Simulation summary

DFT (PBE) gives chalcopyrite CuGaS2 (space group Cc before optimization) a crystallographic density Dx of 4.271 g/cm^3, a mean distance to the closest neighbouring atom of 2.316 Å, an a-axis length of 5.373 Å, a lattice parameter c of 10.63 Å and a shortest Cu nearest-neighbor distance of 2.314 Å. As measured, it has a density of 4.35 g/cm³ (gallite, calculated from X-ray cell) and a = 5.36 Å (298 K). DFT (PBE) predicts that K2CuFeBr6 in P4/mmm has a crystallographic density Dx of 3.912 g/cm^3, a mean distance to the closest neighbouring atom of 2.776 Å, an a-axis length of 5.192 Å, a lattice parameter c of 10.66 Å and an average distance from the Br site to its first coordination shell of 2.583 Å. DFT (PBEsol) gives CdZnIn4O8 in F-43m (+2% (110) biaxial strain) a crystallographic density Dx of 6.710 g/cm^3, a mean distance to the closest neighbouring atom of 2.135 Å, a distance from zinc to the closest atom in its first coordination shell of 2.059 Å, a longest Zn bond length in the first coordination shell of 2.104 Å and a strain component in the direction normal to (110) of -1.830 %. DFT (PBE) predicts that VTiSi2 in Cmmm has a crystallographic density Dx of 4.661 g/cm^3, a mean distance to the closest neighbouring atom of 2.522 Å, an a-axis length of 3.473 Å, a unit cell dimension b of 4.263 Å, a lattice parameter c of 7.459 Å and a mean distance between the vanadium site and the 12 closest atoms of 2.677 Å.